r²SCAN on HSE06 geometries gives C on N's site next to Ca on Al's site in wurtzite AlN in P63mc (charge -1, spin 1/2, about C3v symmetry, nucleus: N with 3 Al at 1.82 to 1.84 Å and 1 Ca at 2.19 Å, 3.59 Å from the atom with the most spin, mean of 3 alike) (remark: in a test radical the isotropic part was over 25% off the all-electron value) an isotropic ¹⁴N hyperfine coupling a of 0.43 MHz and an axial ¹⁴N hyperfine coupling b (A∥ = a + 2b) of 0.31 MHz. PBEsol on HSE06 geometries predicts that a Si-on-B substitution paired with an Al-on-B substitution in h-boron nitride (at the measured lattice, charge 0, spin 1/2, about C1 symmetry, nucleus: N with 1 B at 1.41 Å, 1 Si at 1.68 Å and 1 Al at 1.75 Å, 1.68 Å from the atom with the most spin) has an isotropic ¹⁴N hyperfine coupling a of 13.3 MHz, an axial ¹⁴N hyperfine coupling b (A∥ = a + 2b) of 4.79 MHz, a quadrupole coupling eQVzz/h of ¹⁴N of -2.00 MHz and a net spin on the atom (in its Voronoi cell) of 0.090 electrons. HSE06 gives a Be interstitial paired with a Li-on-Ga substitution in α-gallium mononitride (charge +1, spin 1/2, about Cs symmetry, nucleus: N with 1 Li at 1.93 Å and 3 Ga at 1.95 to 2.03 Å, with the most spin) an isotropic ¹⁴N hyperfine coupling a of 25.0 MHz, an axial ¹⁴N hyperfine coupling b (A∥ = a + 2b) of 35.7 MHz, a quadrupole coupling eQVzz/h of ¹⁴N of 4.41 MHz, a field-gradient asymmetry η of 0.09, a net spin on the atom (in its Voronoi cell) of 0.758 electrons and a net s spin on the atom (in its PAW sphere) of 0.019 electrons. HSE06 gives a Na-on-Mg substitution paired with a N-on-O substitution in B1 magnesium monoxide (charge +3, spin 1/2, about C1 symmetry, nucleus: N with 2 O at 1.36 to 1.37 Å, 3 Mg at 1.96 to 2.35 Å and 1 Na at 2.31 Å, part of the defect and with the most spin) an isotropic ¹⁴N hyperfine coupling a of 37.7 MHz, an axial ¹⁴N hyperfine coupling b (A∥ = a + 2b) of 36.3 MHz, a quadrupole coupling eQVzz/h of ¹⁴N of 5.04 MHz, a field-gradient asymmetry η of 0.47, a net spin on the atom (in its Voronoi cell) of 0.555 electrons and a net s spin on the atom (in its PAW sphere) of 0.020 electrons. HSE06 predicts that a Rh interstitial in β-trisilicon tetranitride in P6_3/m (charge 0, spin 1/2, about C1 symmetry, nucleus: N with 3 Si at 1.75 Å and 1 Rh at 2.38 Å, 2.38 Å from the atom with the most spin) has an isotropic ¹⁴N hyperfine coupling a of 5.51 MHz, an axial ¹⁴N hyperfine coupling b (A∥ = a + 2b) of 1.52 MHz, a quadrupole coupling eQVzz/h of ¹⁴N of -1.46 MHz, a field-gradient asymmetry η of 0.17, a net spin on the atom (in its Voronoi cell) of 0.021 electrons and a net s spin on the atom (in its PAW sphere) of 0.002 electrons.